DFT results

| compound | symmetry | case | method | calculated lowest direct bandgap [eV] |
|---|---|---|---|---|
| hexagonal BaCaHP | P6_3mc | - | LDA+SOC | 1.657 |
| MgCd2S2Se | Imm2 | at 3 GPa | hybrid DFT (HSE06) | 2.542 |